Relaxed structures from a DFT study of CoCp(CO)2 adsorbed on TiN(111), with a full layer of O in the places of the next N

They can include metastable forms and reference structures, such as a clean host or a free molecule. Learned potentials proposed many of the starting structures, and made any amorphous part.

A slab (C7CoH5N36O26Ti48), relaxed in r2SCAN+rVV10 with the first 48 atoms held:
123
Lattice="10.3475 0 0 -5.1737 8.9612 0 0 0 30" pbc="T T F"
O 1.725 0 5
O 6.898 0 5
O -0.862 1.494 5
O 4.311 1.494 5
O 1.725 2.987 5
O 6.898 2.987 5
O -0.862 4.481 5
O 4.311 4.481 5
O -3.449 5.974 5
O 1.725 5.974 5
O -0.862 7.468 5
O 4.311 7.468 5
Ti 3.449 0 5.95
Ti 8.623 0 5.95
Ti 0.862 1.494 5.95
Ti 6.036 1.494 5.95
Ti -1.725 2.987 5.95
Ti 3.449 2.987 5.95
Ti 0.862 4.481 5.95
Ti 6.036 4.481 5.95
Ti -1.725 5.974 5.95
Ti 3.449 5.974 5.95
Ti -4.311 7.468 5.95
Ti 0.862 7.468 5.95
N 0 0 7.17
N 5.174 0 7.17
N 2.587 1.494 7.17
N 7.761 1.494 7.17
N 0 2.987 7.17
N 5.174 2.987 7.17
N -2.587 4.481 7.17
N 2.587 4.481 7.17
N 0 5.974 7.17
N 5.174 5.974 7.17
N -2.587 7.468 7.17
N 2.587 7.468 7.17
Ti 1.725 0 8.389
Ti 6.898 0 8.389
Ti -0.862 1.494 8.389
Ti 4.311 1.494 8.389
Ti 1.725 2.987 8.389
Ti 6.898 2.987 8.389
Ti -0.862 4.481 8.389
Ti 4.311 4.481 8.389
Ti -3.449 5.974 8.389
Ti 1.725 5.974 8.389
Ti -0.862 7.468 8.389
Ti 4.311 7.468 8.389
N 3.45 0.001 9.608
N 8.623 0.001 9.608
N 0.863 1.495 9.609
N 6.037 1.494 9.611
N -1.724 2.988 9.609
N 3.451 2.989 9.61
N 0.863 4.483 9.608
N 6.036 4.482 9.608
N -1.724 5.976 9.611
N 3.45 5.976 9.611
N -4.311 7.469 9.609
N 0.863 7.469 9.611
Ti -0.001 0.002 10.821
Ti 5.173 0.001 10.821
Ti 2.59 1.494 10.817
Ti 7.765 1.493 10.821
Ti 0.002 2.993 10.819
Ti 5.177 2.992 10.822
Ti -2.588 4.482 10.818
Ti 2.585 4.481 10.818
Ti 0.003 5.974 10.821
Ti 5.179 5.975 10.82
Ti -2.586 7.474 10.821
Ti 2.588 7.473 10.82
N 1.729 0 12.057
N 6.9 0.001 12.062
N 4.312 1.495 12.059
N 9.484 1.492 12.055
N 1.727 2.993 12.056
N 6.896 2.991 12.059
N -0.858 4.484 12.057
N 4.316 4.482 12.058
N -3.449 5.974 12.06
N 1.724 5.976 12.061
N -0.86 7.471 12.06
N 4.313 7.471 12.059
Ti 3.452 0.014 13.31
Ti 8.63 0.012 13.314
Ti 0.866 1.503 13.273
Ti 6.045 1.504 13.3
Ti -1.718 2.996 13.279
Ti 3.457 2.995 13.299
Ti 0.868 4.49 13.32
Ti 6.047 4.492 13.318
Ti -1.721 5.987 13.29
Ti 3.459 5.985 13.29
Ti -4.305 7.481 13.302
Ti 0.869 7.482 13.309
O 0.001 0.002 14.233
O 5.17 0.004 14.227
O 2.584 1.497 14.235
O 7.763 1.495 14.232
O 0 2.988 14.225
O 5.174 2.989 14.23
O -2.582 4.479 14.236
O 2.588 4.479 14.224
O -0.001 5.972 14.231
O 5.177 5.976 14.225
O -2.586 7.471 14.232
O 2.591 7.465 14.231
H -1.059 3.889 16.438
H 1.05 2.214 16.497
O 0.886 7.567 16.893
O 4.177 4.927 16.964
C 3.054 4.893 17.205
C 1.089 6.468 17.159
C 0.72 2.861 17.293
C -0.38 3.736 17.262
Co 1.377 4.826 17.589
C -0.417 4.437 18.517
C 1.367 3.019 18.569
H -1.136 5.196 18.784
H 2.259 2.498 18.881
C 0.64 3.963 19.34
H 0.871 4.292 20.34
